Simulation summary

the gas-phase dissociative ionization e⁻ + In(MeCp) → In + MeCp⁺ + 2 e⁻ was studied in ωB97M-V//ωB97X-D3(BJ) (remark: not checked against measurements; a ground state's spin is unsure), where its thermochemical threshold energy at 0 K equals 11.04 eV.
Within CCSD(T)//ωB97X-D3(BJ), the dissociative attachment process e + Al(SiCl₃)Cl₂ → Cl + Al(SiCl₃)Cl⁻ in the gas phase (remark: not checked against measurements) is found to have a thermochemical threshold energy at 0 K of 2.24 eV.
Within PBE0-D3(BJ)//ωB97X-D3(BJ), the gas-phase ion-pair formation e⁻ + SiMe3(dmae) → SiMe2(dmae)⁺ + CH3⁻ + e⁻ (dmae: 2-dimethylaminoethoxo) (remark: not checked against measurements) is found to have a thermochemical threshold energy at 0 K of 7.73 eV.
the gas-phase dissociative electron attachment e⁻ + Te(SiH3) → Te + SiH3⁻ was studied in B2GP-PLYP-D3(BJ)//ωB97X-D3(BJ) (remark: not checked against measurements), where its thermochemical threshold energy at 0 K equals 1.40 eV.
electron-impact cracking of CHF=CH gas to C₂HF⁺ + H + 2e⁻ (parent molecule: 2-fluorovinyl radical) was studied in ωB97M-V//ωB97X-D3(BJ) (remark: not checked against measurements), where its thermochemical threshold energy at 0 K equals 13.03 eV.
Within ωB97M-V//ωB97X-D3(BJ), the gas-phase dissociative electron attachment e⁻ + NbF5(NH3) → NbF5⁻ + NH3 (remark: not checked against measurements) is found to have a thermochemical threshold energy at 0 K of -0.77 eV.
the gas-phase dissociative ionization e⁻ + GaH3(NHMe2) → GaH3 + HNMe2⁺ + 2 e⁻ was studied in PBE0-D3(BJ)//ωB97X-D3(BJ) (remark: not checked against measurements), where its thermochemical threshold energy at 0 K equals 9.09 eV.
the gas-phase dissociative ionization e⁻ + SiH3(NHMe) → SiH2(NHMe) + H⁺ + 2 e⁻ was studied in ωB97M-V//ωB97X-D3(BJ) (remark: not checked against measurements), where its thermochemical threshold energy at 0 K equals 17.29 eV.
Within r2SCAN-D4//ωB97X-D3(BJ), the electron-induced loss of a singly charged chlorine cation from gas-phase GeCl₂(OH)₂ leaving neutral GeCl(OH)₂ and 2 free electrons (remark: not checked against measurements) is found to have a thermochemical threshold energy at 0 K of 16.91 eV.
the gas-phase reaction of Mn(O₂CH) with a free electron to produce Mn and the O₂CH⁻ anion was studied in CCSD(T)//ωB97X-D3(BJ) (remark: not checked against measurements), where its thermochemical threshold energy at 0 K equals 0.38 eV.
Within B2GP-PLYP-D3(BJ)//ωB97X-D3(BJ), the Al(OH₂)⁻/AlH(OH₂) DEA channel (gas phase, H atom loss with anion rearrangement) (remark: not checked against measurements; a structure keeps a stray imaginary mode) is found to have a thermochemical threshold energy at 0 K of 0.25 eV.
Within r2SCAN-D4//ωB97X-D3(BJ), the gas-phase dissociative electron attachment e⁻ + n-C4F9 → CF3CF2CF2CF⁻ + F (parent molecule: nonafluorobutyl radical) (remark: not checked against measurements) is found to have a thermochemical threshold energy at 0 K of 2.75 eV.
Within r2SCAN-D4//ωB97X-D3(BJ), the gas-phase dissociative ionization e⁻ + Si(NMe2)2(OH) → Si(NMe2)2⁺ + OH + 2 e⁻ (remark: not checked against measurements) is found to have a thermochemical threshold energy at 0 K of 10.83 eV.
the gas-phase dissociative ionization e⁻ + AlH(CF3) → AlH⁺ + CF3 + 2 e⁻ was studied in B2GP-PLYP-D3(BJ)//ωB97X-D3(BJ) (remark: not checked against measurements), where its thermochemical threshold energy at 0 K equals 9.98 eV.
the gas-phase dissociative ionization e⁻ + pyridazine → C4H3N2 (SMILES [c]1ccnnc1) + H⁺ + 2 e⁻ was studied in ωB97M-V//ωB97X-D3(BJ), where its thermochemical threshold energy at 0 K equals 18.27 eV.
Within r2SCAN-D4//ωB97X-D3(BJ), the gas-phase ion-pair formation e⁻ + HfCl2(OH)2 → HfCl(OH)2⁺ + Cl⁻ + e⁻ (remark: not checked against measurements) is found to have a thermochemical threshold energy at 0 K of 8.66 eV.
Within PBE0-D3(BJ)//ωB97X-D3(BJ), the gas-phase dissociative ionization e⁻ + Mo(NtBu)Cl → Mo(NtBu) + Cl⁺ + 2 e⁻ (remark: not checked against measurements; a ground state's spin is unsure) is found to have a thermochemical threshold energy at 0 K of 18.24 eV.
the gas-phase dissociative ionization e⁻ + Nb(O)Me → NbMe⁺ + O + 2 e⁻ was studied in ωB97M-V//ωB97X-D3(BJ) (remark: not checked against measurements; unsure, as CCSD(T) disagrees), where its thermochemical threshold energy at 0 K equals 14.08 eV.
Within r2SCAN-D4//ωB97X-D3(BJ), the gas-phase dissociative ionization e⁻ + InMe2(NC4H8) → InMe2⁺ + NC4H8 + 2 e⁻ (ligand: pyrrolidino) (remark: not checked against measurements) is found to have a thermochemical threshold energy at 0 K of 8.26 eV.
the reaction NBr₃(g) + e⁻ → NBr₂⁺(g) + Br(g) + 2e⁻ was studied in r2SCAN-D4//ωB97X-D3(BJ) (remark: not checked against measurements), where its thermochemical threshold energy at 0 K equals 10.60 eV.
the gas-phase dissociative electron attachment e⁻ + ZnMe2(NCMe) → ZnMe(NCMe) + CH3⁻ (NCMe: acetonitrile) was studied in PBE0-D3(BJ)//ωB97X-D3(BJ) (remark: not checked against measurements), where its thermochemical threshold energy at 0 K equals 2.99 eV.
Within r2SCAN-D4//ωB97X-D3(BJ), the gas-phase dipolar dissociation e⁻ + FeBr₂(CO) → FeBr₂⁻ + CO⁺ + e⁻ (remark: not checked against measurements) is found to have a thermochemical threshold energy at 0 K of 12.46 eV.
Within r2SCAN-D4//ωB97X-D3(BJ), the gas-phase dissociative ionization e⁻ + SiMe3(NC4H8) → SiMe2(NC4H8)⁺ + CH3 + 2 e⁻ (ligand: pyrrolidino) (remark: not checked against measurements) is found to have a thermochemical threshold energy at 0 K of 8.91 eV.
Within r2SCAN-D4//ωB97X-D3(BJ), the gas-phase dissociative electron attachment e⁻ + GeH2(OMe)2 → GeH2(OMe)⁻ + OCH3 (remark: not checked against measurements) is found to have a thermochemical threshold energy at 0 K of 1.84 eV.